{"compound": "WMo2O8", "space_group": "P-3m1", "system": "+3% biaxial strain in the (001) plane, other dimensions held", "method": "rev-vdW-DF2", "remark": "doubtful", "strain energy per atom [meV/atom]": 15.15}
{"compound": "In7GaSb8", "space_group": "P-4m2", "system": "-0.8% uniaxial strain along [110]", "method": "LDA", "strain energy per atom [meV/atom]": 0.224, "uniaxial stress (tension positive) [GPa]": -0.299}
{"compound": "KBrCl6", "space_group": "C2/m", "system": "+4.5% shear strain between [100] and [010]", "method": "PBEsol", "remark": "doubtful: it relaxed to a cell whose proportions differ from the given one's by over 8%", "strain energy per atom [meV/atom]": 0.624, "stress in shear [GPa]": 0.147}
{"compound": "ε-titanium monoxide", "system": "under biaxial strain of -0.75% in the (0001) plane", "method": "PBEsol", "strain energy per atom [meV/atom]": 1.569, "average in-plane stress (tensile positive) [GPa]": -3.472}
{"compound": "AuCd-type MoPt", "system": "under biaxial strain of +1.5% in the (001) plane", "method": "PET-MAD-S 1.6 (machine-learned potential)", "strain energy per atom [meV/atom]": 11.48, "average in-plane stress (tensile positive) [GPa]": 7.894}
{"compound": "Cs₂PbHgCl₆", "space_group": "Fm3̄m", "system": "uniaxially strained by -2.4% along [111]", "method": "PET-MAD-S 1.6+D3(BJ) (machine-learned potential)", "strain energy per atom [meV/atom]": 1.445, "uniaxial stress (tension positive) [GPa]": -0.581}
{"compound": "LiHTe", "space_group": "Pmc2₁", "system": "+2.25% biaxial strain in (100), no Poisson relaxation", "method": "MACE-MPA-0 (machine-learned potential)", "strain energy per atom [meV/atom]": 1.790, "average in-plane stress (tensile positive) [GPa]": 0.496}
{"compound": "Cd₆S₂Se₃Te", "space_group": "Cm", "system": "under biaxial strain of -0.8% in the (001) plane", "method": "MACE-MPA-0 (machine-learned potential)", "strain energy per atom [meV/atom]": 0.611, "average in-plane stress (tensile positive) [GPa]": -0.411}
{"compound": "In₅GaSb₆", "space_group": "C222", "system": "under biaxial strain of +2% in the (010) plane", "method": "r²SCAN", "strain energy per atom [meV/atom]": 4.864, "average in-plane stress (tensile positive) [GPa]": 1.173}
{"compound": "Ni3Co", "space_group": "P63/mmc", "system": "+1.2% biaxial strain in the (0001) plane", "method": "EAM (force field)", "strain energy per atom [meV/atom]": 3.662, "average in-plane stress (tensile positive) [GPa]": 4.237}
{"compound": "Ta3O8", "space_group": "Pmma", "system": "+1.5% uniaxial strain along [010], other dimensions held", "method": "SevenNet-l3i5 (machine-learned potential)", "strain energy per atom [meV/atom]": 5.033, "uniaxial stress (tension positive) [GPa]": 7.623}
{"compound": "Ba₂IrO₄", "space_group": "I4/mmm", "system": "+2% biaxial strain in (001), no Poisson relaxation", "method": "PET-OMat-S (machine-learned potential)", "strain energy per atom [meV/atom]": 9.634, "average in-plane stress (tensile positive) [GPa]": 4.495}